DFT results

- LuRhIn5 in P4/mmm, on the lattice of ScRhIn5: GGA-PBEsol mean nearest-neighbor separation 2.825 Å, mean bond length between the Lu site and its 14 nearest neighbours 3.221 Å